DFT results

[DFT-r2SCAN] Ti2CoPt2CuAl2 (P-4m2) (remark: not the ground state): lattice parameter a = 4.304 angstrom, unit cell dimension c = 6.105 angstrom, mass density = 9.724 g cm⁻³, mean nearest-neighbour distance = 2.636 angstrom
[MS-PBEl] intermetallic Nb2Cu3 (P4/nmm): RI at 193 nm = 1.257, k at 193 nm = 2.257